Simulation summary

When the gas-phase reaction BMe2(NCO) → BMe2 + NCO is calculated with r2SCAN-D4//PBE0-D3(BJ) (remark: not checked against measurements), the bond dissociation enthalpy at 298 K is 546.7 kJ/mol. When an O atom (bonded to 2 Zn at 1.85 to 1.87 Å and 1 In at 2.01 Å; 3.8 Å from the defect's centre; at the interface) at an O vacancy with added F (charge +1; 0.8 Å into the amorphous InGaZnO4 from the interface) in a stack of a-HfO2/a-InGaZnO4 stack is calculated with HSE06 ΔSCF (remark: atoms' shifts narrowly missed their lab check; one small model of the interface; includes a wider rearrangement of the stack; atoms move off their sites), the EB(O 1s, with defect) − EB(O 1s, same atom without defect) is 0.53 eV. When Mg on Al's site in α-Al2O3 in R-3c (charge +1, spin 1, about C1 symmetry, nucleus: O with 3 Al at 1.87 to 2.05 Å and 1 Mg at 2.36 Å, with the most spin) is calculated with r2SCAN on HSE06 geometries (remark: in a test radical the isotropic part was over 25% off the all-electron value), the ¹⁷O isotropic hyperfine coupling constant is -40.0 MHz and the anisotropic part b of the ¹⁷O hyperfine interaction (A∥ = a_iso + 2b) is -47.7 MHz. We ran r2SCAN + dilute-defect thermodynamics on Cu2Al3 in P-3m1 (0.2 at.% excess Cu) (remark: this method missed its lab check on diffusion in compounds) and found that its Ea,eff for V_Al-mediated diffusion along [001] at 300 °C (formation + migration) is 1.24 eV and its c-axis effective activation energy for diffusion mediated by Al interstitials at 300 °C, E_f + Em is 2.24 eV. When HF on Ru(0001) with 9.8 preadsorbed O atoms per nm² (1.02 nm² cell) is calculated with RPBE//rev-vdW-DF2 (remark: the same calculation in rev-vdW-DF2 missed its lab check on clean surfaces), the adsorption energy (negative values indicate binding) is 0.00 eV. We ran DD-PBE0 on interstitial H in non-crystalline In-Ga oxide of metal ratio In:Ga = 1:1 (Fermi level at the conduction band minimum, against ½H2) (remark: a learned potential made the glass; the activation energy is too high, to judge by measurements) and found that its sample-to-sample σ of the lowest-site formation energy plus long-range migration barrier, q = +1 is 0.10 eV. When wurtzite-type Al0.67Sc0.33N containing O at 12.5% of anion sites and charge-balancing cation vacancies at 4.17% of cation sites (stress-free, one quasi-random Al30Sc16N42O6 cell) is calculated with LDA (remark: the same calculation in r2SCAN+rVV10 missed its lab check), the high-frequency dielectric constant perpendicular to the c axis is 5.10 and the optical dielectric constant along the c-axis is 5.29. When an isolated system of one neutral gallium atom and one neutral cadmium atom (lowest electronic state found, head-on collision, by centre-of-mass energy) is calculated with scalar-relativistic LDA (remark: not checked against measurements), the minimum internuclear distance at a collision energy of 1 eV is 2.030 Å, the minimum internuclear distance at a collision energy of 3 eV is 1.864 Å, the minimum internuclear distance at a collision energy of 10 eV is 1.621 Å, the minimum internuclear distance at a collision energy of 30 eV is 1.376 Å, the minimum internuclear distance at a collision energy of 100 eV is 1.111 Å and the minimum internuclear distance at a collision energy of 300 eV is 0.874 Å. We ran RPBE//rev-vdW-DF2 on *CH3N(CH2)CH3 → *CH3N(CH2)CH2 + *H over Ni(111) (remark: not checked against measurements) and found that its reaction energy with each species adsorbed separately is 0.18 eV. When an ordered monolayer of the phosphonic acid C11H25O3P (R-PO(OH)2 → RPO3H* + ½ H2, R = undecyl) on clean Cu(111) (4.55 molecules per nm², 1 per cell) is calculated with BEEF-vdW on rev-vdW-DF2 geometries (remark: not checked against measurements), the SAM formation energy per molecule vs the unfunctionalized surface and gas-phase precursor (negative if exothermic) is -1.42 eV and the bare-substrate work function is 4.98 eV. When the reaction PH3(g) + H* → PH2* + H2(g) (exchange with a surface group; the two bonds swap partners) at a surface Si atom at a step's edge on H-covered Si(001)-2×1 with unrebonded SB steps (4.73 nm² cell) is calculated with r2SCAN+rVV10 (remark: not checked against measurements), the adsorption energy prior to reaction, negative for binding is -0.21 eV, the reaction energy ΔE, separated reactants → separated products is -0.11 eV, the reaction energy to the adsorbed product state, referenced to the separated reactants, before desorption is -0.13 eV and the energy needed to release the adsorbed product into the gas phase is 0.02 eV. We ran DD-PBE0 on one added water molecule (whole or as two hydroxyls) in amorphous InGaZnO4 (remark: a learned potential made the glass; not checked against measurements, and a related check on crystals missed) and found that its standard deviation over sites beside voids of the energy as two hydroxyls less that as the whole molecule is 0.19 eV.